Computed values

the gas-phase dissociation HfI(NMe2)3 → Hf(NMe2)3 + I by B2GP-PLYP-D3(BJ)//ωB97X-D3(BJ) (remark: not checked against measurements) => BDE(0 K) 4.43 eV
SiI3CH2CHCH2* → CH2CHCH2* + SiI3* step on the Si-terminated IrSi(011) surface, indexed with b < a < c by optB88-vdW//rev-vdW-DF2 (remark: not checked against measurements) => ΔE_rxn (species adsorbed separately) -1.37 eV
amorphous SiO2 with 4.1 OH per nm², reaction [CH3O3S]* + HfCp(NMe2)3 → NMe2* + [CH3O3S]Hf(C5H5)(NMe2)2 (HfCp(NMe2)3 = (cyclopentadienyl)tris(dimethylamido)hafnium) at a full inhibitor layer of methanesulfonic acid (bound by MeSO3H + OH* → CH3SO3* + H2O; 3.4 per nm²), less one molecule per cell,, 1.45 nm² cell, gas at 10 Pa by transition-state theory on r2SCAN+rVV10 (remark: not checked against measurements; one patch of a glass that a learned potential made; the slab has a lower form; with estimated vibrations) => log10 of the site-normalized net reaction rate in s⁻¹ at 150 °C, with competing channels neglected -7.5, log10 of the site-normalized net reaction rate in s⁻¹ at 250 °C, with competing channels neglected -7.3, log10 of the site-normalized net reaction rate in s⁻¹ at 350 °C, with competing channels neglected -7.2
*CO2 → *CO + *O over Mo(111) by optB88-vdW//rev-vdW-DF2 (remark: the same calculation in rev-vdW-DF2 missed its lab check) => activation energy from the adsorbed reactant 0.66 eV, ETS relative to the gas-phase reactant -1.37 eV
methylated silica glass (SiCOH) with equal numbers of methyl groups and Si atoms (simulation cell Si22C22O33H66), one H2O molecule, bottleneck geometry for a single cell: centre to nearest atom of the empty glass 1.62 Å, shortest guest–glass separation H···O 1.94 Å by r2SCAN+rVV10 (remark: not checked against measurements; the glass is a bond-switching model) => permeation barrier (highest point on the lowest-barrier path through the glass, relative to the free gas) -0.16 eV, bottleneck energy of the easiest diffusion path through the glass, relative to the most stable site 0.41 eV, ZPE correction to the activation energy of permeation 0.08 eV
HfCl4 on an unpassivated Si(100) wafer surface, p(2×2) with buckled dimers, molecular adsorption, coverage 0.85 nm⁻² by HSE06-D3//r2SCAN+rVV10 (remark: the same calculation in r2SCAN+rVV10 missed its lab check; at best metastable, as a reacted form is lower in r2SCAN+rVV10) => E_slab+ads − E_slab − E_ads,free -1.78 eV
the gas-phase reaction MoEt5 → MoHEt4 + C2H4 by ωB97M-V//PBE0-D3(BJ) (remark: not checked against measurements) => single-step enthalpy barrier at 298 K 92.0 kJ mol⁻¹, single-step Gibbs free energy barrier at 298 K and 1 bar 93 kJ mol⁻¹, single-step Gibbs free energy barrier at 500 K and 1 bar 94 kJ mol⁻¹, single-step Gibbs free energy barrier at 700 K and 1 bar 95 kJ mol⁻¹
F on O's site in amorphous In-Ga-Zn oxide (In:Ga:Zn = 3:1:1), at an O site originally bonded to Zn at 2.00 Å, Zn at 2.06 Å, In at 2.12 Å, In at 2.21 Å, Fermi level at the conduction band minimum, against ½F2 and ½O2 by DFT (r2SCAN) (remark: a learned potential made the glass; not checked against measurements; one site in one model) => formation energy in charge state +1 -1.32 eV